Ba2MnSi2O7Cl (P4bm, #100) / r²SCAN+U / enthalpy of formation -3.04 eV per atom
Cs3AuTe2 (R-3c, #167) / r²SCAN+rVV10 / enthalpy of formation -1.02 eV per atom
V4AuC2S (P-6m2, #187) / r2SCAN meta-GGA / enthalpy of formation -0.64 eV per atom
Hg2VO3(AsO4) (Cm, #8) / r2SCAN meta-GGA / enthalpy of formation -1.38 eV per atom
PbBiPuO6 (P-31c, #163) / r2SCAN meta-GGA / enthalpy of formation -1.79 eV per atom
tetragonal bismuth cobaltite (P4mm, #99) / r²SCAN+U / enthalpy of formation -1.27 eV per atom
Y8MgS4 (I4/m, #87) / r²SCAN+rVV10 / enthalpy of formation -1.39 eV per atom
SrRh2Ga9 (P6/mmm, #191) / r2SCAN meta-GGA / enthalpy of formation -0.46 eV per atom
Nb4MoSi3 (I4/mcm, #140) / r2SCAN meta-GGA / enthalpy of formation -0.67 eV per atom
Sr2Pt3InSn4 (P-4m2, #115) / r2SCAN meta-GGA / enthalpy of formation -0.75 eV per atom
Ag7Zn2GaSn2 (Cmmm) / r2SCAN meta-GGA / enthalpy of formation 0.08 eV per atom
CaVSb3 (Pbcm, #57) / r²SCAN+rVV10 / enthalpy of formation -0.55 eV per atom
Mg4AgSn (C2/c, #15) / r2SCAN meta-GGA / enthalpy of formation -0.12 eV per atom
Au2AgGa (P4/mmm) / r2SCAN meta-GGA / enthalpy of formation -0.06 eV per atom
CsRbGeSe2S (C2/m, #12) / r²SCAN+rVV10 / enthalpy of formation -1.08 eV per atom
KLi2PbF8 (P-1, #2) / r2SCAN meta-GGA / enthalpy of formation -2.45 eV per atom
Ca2LaAg2Ge2 (R-3m, #166) / r2SCAN meta-GGA / enthalpy of formation -0.54 eV per atom
Sr3Zn2As4 (C2/m, #12) / r²SCAN+rVV10 / enthalpy of formation -1.04 eV per atom
CsRbSnCl6 (P312, #149) / r²SCAN+rVV10 / enthalpy of formation -1.74 eV per atom
TlNpCl6 (P-31c, #163) / r²SCAN+rVV10 / enthalpy of formation -1.71 eV per atom
Li2USe3 (Cmmm) / r2SCAN meta-GGA / enthalpy of formation -1.51 eV per atom
AlAsBr6 (C2/m) / r²SCAN+rVV10 / enthalpy of formation -0.86 eV per atom
La2Au3Si (Fmmm, #69) / r2SCAN meta-GGA / enthalpy of formation -0.90 eV per atom
ZrTaMn4 (R3m, #160) / r2SCAN meta-GGA / enthalpy of formation -0.06 eV per atom
Li4MgGe2S7 (Cc, #9) / r2SCAN meta-GGA / enthalpy of formation -1.13 eV per atom
Fr2TlBiI6 (Fm-3m, #225) / r²SCAN+rVV10 / enthalpy of formation -1.05 eV per atom
TlHgVCl4 (P2_1/m, #11) / r²SCAN+U+rVV10 / enthalpy of formation -1.06 eV per atom
Mg2ZrSnO6 (R3, #146) / r2SCAN meta-GGA / enthalpy of formation -2.85 eV per atom
MgHfPd2Cu2Al2 (P-4m2, #115) / r2SCAN meta-GGA / enthalpy of formation -0.53 eV per atom
L12 Cu3Zn / r2SCAN meta-GGA / enthalpy of formation -0.08 eV per atom; vs experiment: Cu3Zn (phase not stated): formation enthalpy = -30.1 kJ/mol (298 K)
Ba5Se4Br (Immm) / r²SCAN+rVV10 / enthalpy of formation -2.31 eV per atom
C14H12Br4 (P-1, #2) / r²SCAN+rVV10 / enthalpy of formation -0.05 eV per atom